DFT results

| Crystal | Space group | Case | Theory | Work function [eV] |
|---|---|---|---|---|
| Ni3Sn4 | C2/m | (510) surface, no spin | DFT (PBEsol) | 4.46 |
| FeMnSi2 | P21 | (101) slab | r2SCAN meta-GGA | 4.98 |
| ZnZr6O | P-1 | (1-11) slab | r2SCAN meta-GGA | 3.67 |
| alpha-Sr2CrO4 | I4/mmm | (001) surface | r2SCAN meta-GGA | 3.03 |
| GaPdSc | Pnma | (201) slab | r2SCAN meta-GGA | 3.70 |
| A15 Nb3Pt | Pm-3n | (211) surface | r2SCAN meta-GGA | 4.00 |
| Ag2LiF4 | Fddd | (131) slab | r2SCAN meta-GGA | 6.39 |
| TaCsTe3 | P63/mmc | (10-10) slab | r²SCAN+rVV10 | 3.86 |
| Sn2Co3Ti2 | R3m | (11-20) slab | r2SCAN meta-GGA | 4.31 |
| B2 RhFe | Pm-3m | (110) slab | r2SCAN meta-GGA | 4.78 |
| Ho4InS2 | Cmcm | (012) surface | r²SCAN+rVV10 | 3.74 |
| V2Li3Sb4 | P63/mmc | (10-12) slab | r2SCAN meta-GGA | 3.78 |
| Bi7Nd3 | Immm | (013) slab | r²SCAN+rVV10 | 4.02 |
| Ca2Sb | I4/mmm | (112) slab | r²SCAN+rVV10 | 3.07 |
| Th2C2Sb | C2/c | (101) surface | r2SCAN meta-GGA | 3.25 |
| Al2Ba3Ge2 | Immm | (001) slab | r2SCAN meta-GGA | 1.67 |
| Ca7Ge3N2 | I4/mmm | (210) slab | r2SCAN meta-GGA | 2.27 |
| Ir5Mn | P2/m | (20-1) slab | r2SCAN meta-GGA | 5.32 |
| OsSc3C4 | Immm | (112) slab | r2SCAN meta-GGA | 3.62 |
| Cd5Au2Sr | Immm | (112) slab | r2SCAN meta-GGA | 3.69 |
| epsilon-SnCu3 | Pmmn | (001) slab | r2SCAN meta-GGA | 4.57 |
| Ir3Sc4 | R-3 | (02-21) slab | r2SCAN meta-GGA | 3.20 |
| V5B6 | Cmmm | (111) slab | r2SCAN meta-GGA | 4.66 |
| Ti5Sb | Cmmm | (100) slab | r2SCAN meta-GGA | 3.88 |